{"compound": "(11-20) rhombohedral Sc7IrBr12 surface", "space_group": "R-3", "method": "DFT (r2SCAN)", "adsorption energy of CO by r2SCAN [eV]": -0.58}
{"compound": "(010) orthorhombic Ba2Ge5N8 surface", "space_group": "Pmn21", "system": "against: water", "method": "r2SCAN+rVV10", "remark": "about 1.1 eV more on a face of like energy", "semilocal ionisation energy [eV]": 4.04, "semilocal electron affinity [eV]": 1.47}
{"compound": "(210) orthorhombic YPdSb surface", "space_group": "Pnma", "method": "RPBE", "adsorption energy of H by RPBE [eV]": 0.02}
{"compound": "(112) tetragonal Zn3In3As4Te2 surface", "space_group": "P-4m2", "method": "r2SCAN+rVV10", "surface energy [J/m2]": 0.63}
{"compound": "(110) tetragonal Ti2BN surface", "space_group": "I41/amd", "method": "DFT (r2SCAN)", "surface energy [J/m2]": 2.09}
{"compound": "orthorhombic Pr3AsO6", "space_group": "Cmc21", "method": "DFT (r2SCAN)", "density [g/cm³]": 6.00, "energy above competing phases [meV/atom]": 48}
{"compound": "rhombohedral LaY3O6", "space_group": "R3", "method": "an estimate of Ce³⁺'s light (r2SCAN+U ΔSCF and a learned potential's force constants, scaled to measurement)", "estimated energy of Ce³⁺'s 5d-4f emission [eV]": 2.46}
{"compound": "Hf7V9Si8", "space_group": "P4mm", "method": "DFT (r2SCAN)", "bulk modulus [GPa]": 173}
{"compound": "tetragonal K2NaNbF6", "space_group": "I4/m", "method": "DFT (r2SCAN)", "remark": "the magnetic order is undecided", "net moment [μB/atom]": 0.20}
{"compound": "rhombohedral Co2Pt3O8", "space_group": "R-3m", "method": "r2SCAN+U", "bulk modulus [GPa]": 141}
{"compound": "hexagonal Rb2Zr3Pd9P7", "space_group": "P-6", "method": "r2SCAN+rVV10", "volume [Å³/atom]": 16.9}
{"compound": "monoclinic Sr2LaTaO6", "space_group": "P21/c", "method": "DFT (r2SCAN)", "density [g/cm³]": 6.52, "energy above competing phases [meV/atom]": 5, "cohesive energy [eV/atom]": 6.62}
{"compound": "orthorhombic Co2ZnB2", "space_group": "Pmmn", "method": "DFT (r2SCAN)", "net moment [μB/atom]": 0.00}
{"compound": "hexagonal ScN", "space_group": "P63/mmc", "lab value": "ScN (Fm-3m): formation enthalpy -68 kcal/mol (298 K)", "method": "DFT (r2SCAN)", "energy of formation [eV/atom]": -2.05}
{"compound": "(201) ζ-V2O5 surface", "system": "on: anion", "method": "r2SCAN+rVV10", "adsorption energy of H on an anion [eV]": -1.07}
{"compound": "tetragonal Mn4Co4Rh4SnSb3", "space_group": "P4/mmm", "method": "DFT (r2SCAN)", "density [g/cm³]": 9.72, "energy above competing phases [meV/atom]": 37, "cohesive energy [eV/atom]": 4.38, "states at Fermi level [per eV per atom]": 0.20}